According to RPBE + harmonic transition-state theory on rescaled r2SCAN geometries and vibrations, diffusion of interstitial N in HfB2 (P6/mmm, #191) (in the fastest direction, within the (001) plane, under 1 bar each of NH3 and H2, as if the solution stayed dilute and no compound formed) (remark: not checked against measurements; a lower path may have been missed) has a log10 of the permeability in atoms/(m s) (100 °C) of -53.0, a log10 of the permeability in atoms/(m s) (400 °C) of -19.0 and a log10 of the permeability in atoms/(m s) (800 °C) of -3.1.